With r²SCAN, we obtain for Ni₃BSb [Pm3̄m, no. 221] a volume of 12 A^3/atom. Calculations on NaBC [P6̄m2, no. 187] with DD-RSH-CAM yield a theoretical DD-RSH-CAM Eg(min. direct) − Eg(fundamental) of 0.91 eV.